According to HSE06 on r2SCAN geometries, an O atom (bonded to 1 In, 1 Ga and 1 Zn; 3.98 Å from the defect) at interstitial H (charge +1; as a hydroxyl; nearest metals In at 2.7 Å, In at 2.7 Å, Ga at 2.9 Å, In at 3.6 Å and Ga at 4.0 Å) in amorphous InGaZnO4 of low density (5.53 g/cm³) (remark: such values missed their lab check; a learned potential made the glass) has a ¹⁷O QCC (C_Q) of 4.07 MHz.